Ca3Rh4Ge4 (space group I-43m); phonons alone in PBEsol, at 300 K; electron λ_mfp(300 K): 4.4 nm
CaAlO(BO3) (space group Ccc2); r2SCAN; formation energy: -3.14 eV/atom
RbCdAs (space group P63/mmc); HSE06; theoretical lowest direct bandgap: 0.49 eV
ScTa3C4 (space group Pm-3m); r2SCAN; density ρ: 11.72 g cm⁻³; energy above the lowest-energy combination of other phases: 24 meV per atom; cohesive energy: 8.08 eV/atom; electronic DOS g(E_F): 0.25 per eV per atom
LiSr2(BO3)F2 (space group P-421m); DD-r2SCANH with spin-orbit coupling; theoretical electronic band gap: 7.85 eV
NaLaSnSe4 (space group P21); r2SCAN; atomic volume: 31.4 A^3/atom
KI2O5F (space group P21); r2SCAN+rVV10; density ρ: 4.01 g cm⁻³; energy above the lowest-energy combination of other phases: 26 meV per atom; cohesive energy: 3.02 eV/atom
LaOBr (space group P4/nmm); r2SCAN+rVV10; formation energy: -3.33 eV/atom
Li3Tl (space group Fm-3m); r2SCAN with the coupling to phonons; linear specific heat coefficient at the r2SCAN level: 5.58 mJ/(mol K²)
SrTl7 (space group Fm-3m), wavelength: 532, thickness: 10; PBEsol, from the optical spectrum; ω_p,intra: 6.34 eV
La2Os2I (space group P63/mmc); r2SCAN+rVV10; magnetization M: 0.04 μB/atom
RbOH·H2O (space group Cmc21); rev-vdW-DF2; atomic volume: 11.6 A^3/atom